At the HSE06 on r2SCAN geometries level, an In atom (neighbours O at 2.12, 2.15, 2.16, 2.20 and 2.28 Å; nearest metal Ga at 3.19 Å; 2.05 Å from the defect) at an O vacancy (charge +1; the missing O was bonded to 3 In; nearest metals In at 1.9 Å, In at 2.0 Å, In at 2.2 Å, Zn at 3.1 Å and In at 3.2 Å) in InGaZnO4 in the amorphous state (remark: a learned potential made the glass; it may ionize in a larger cell; this form is never the stable one in HSE06) shows an integrated s spin density within the atom's PAW sphere of 0.013 electrons, a p-electron spin moment of the atom within its PAW sphere of 0.009 electrons and a d-orbital spin population in the atom's PAW sphere of 0.006 electrons.